HSE06 gives InBSb2 (P-4m2) (+1.6% uniaxial deformation along [001], cell otherwise fixed) an electronic density of states near the Fermi level (within about 0.2 eV) of 0.040 states/eV per atom.
HSE06 predicts that BaPt (R-3m) has an elastic constant C44 of 1.78 GPa and a Poisson's ratio (Voigt–Reuss–Hill average) of 0.378.